Computed values

Crystal, Symmetry, Case, Method, Remark, Result
MnFe2Pd3, P4/mmm, -, DFT-HSE06, not the ground state; doubtful: it relaxed to a cell whose proportions differ from the given one's by over 8%, min. optical phonon freq. at Γ (imag. as negative) -279.8 1/cm
CaMnF6, "R-3, #148", under biaxial strain of +1.5% in the (0001) plane, HISS, -, min. optical phonon freq. at Γ (imag. as negative) 34.18 1/cm
SrFeIrSe6, "P312, #149", -, OFR2, -, heat of formation -0.52 eV/atom
Au2Cu2In, "C2/m, #12", -, DFT-PBEsol, -, calculated bandgap 0.00 eV